First-principles data

1. NbNiTe₅ in Cmcm, freestanding sheet, 1L: r2SCAN calculated band gap 0.00 eV
2. CuAlSe2 in R3m, (11-20) surface, 5.9 Å film: HSE06 calculated band gap 0.90 eV [experiment: bulk CuAlSe2 (chalcopyrite, I-42d): band gap = 2.71 eV]
3. FePdNi₄(110) in C2/m, film 6.4 angstroms in thickness: PBEsol+SOC calculated band gap 0.00 eV
4. K₃H₂F in Immm: LDA calculated band gap 3.35 eV
5. Hf₄CN₃ in P4/mmm: HSE06 calculated band gap 0.00 eV
6. CsAsH₂(010) in Cm, film 11.9 angstroms in thickness: WC calculated band gap 1.92 eV
7. ordered ZrSe₁.₅Te₀.₅ in Cc, freestanding sheet, 2 ML: r²SCAN+D3(BJ) calculated band gap 0.38 eV
8. ordered PuAs₀.₂₅P₀.₇₅ in Pm-3m: PBEsol+SOC calculated band gap 0.00 eV
9. HfVTa₂Ge₂ in I4mm: HSE06 calculated band gap 0.00 eV
10. Heusler HfPd2Sn in Fm-3m, (110) surface, 11.5 Å film: OFR2 calculated band gap 0.00 eV
11. Rb₂NiS₂ in Immm: GW (G₀W₀@r²SCAN) calculated band gap 2.47 eV
12. Hf₃NbAl₂(10-10) in P-3m1, film 8.3 angstroms in thickness: HSE06 calculated band gap 0.00 eV
13. MgAu₂AgAl₂(10-10) in P-3m1, film 7.8 angstroms in thickness: r2SCAN calculated band gap 0.00 eV
14. Mg₃RhAg₂ in P4/mmm: PBEsol calculated band gap 0.00 eV
15. V₃WRu₂, (010)-oriented slab, approximately 13 Å thick, {110} in cubic notation, with cobalt replacing the outermost ruthenium: PBEsol calculated band gap 0.00 eV
16. HfZrRuSi2 in C2/m: mBEEF calculated band gap 0.00 eV
17. CaMnIrGe₂(100) in I-4m2, film 8.0 angstroms in thickness: HSE06 calculated band gap 0.00 eV
18. ordered Cd₀.₅Zn₀.₅S in Cm: HSE06 calculated band gap 2.51 eV
19. AcLa₂O₄Br in P4/mmm: r2SCAN calculated band gap 3.14 eV
20. Mg8Pt2Ni in C2/m, (110) surface, 4.3 Å film: PBEsol calculated band gap 0.00 eV
21. Mn₄CuAl₅(110) in P4/mmm, film 5.8 angstroms in thickness: r2SCAN calculated band gap 0.00 eV
22. Hf₃Zn₂In, (101)-oriented slab, thickness ≈ 12 Å, indexed as {301} in the underlying tetragonal cell, Al substituted for the outermost Zn: HSE06 calculated band gap 0.00 eV
23. Ti2InN in R-3m, (11-20) surface, 7.7 Å film: HSE06 calculated band gap 0.00 eV [experiment: bulk Ti2InN (Cr2AlC type, P63/mmc): band gap = 0 eV (a metal, no gap)]
24. VCo₅(100) in Cmmm, film 8.7 angstroms in thickness: r2SCAN (remark: doubtful) calculated band gap 0.00 eV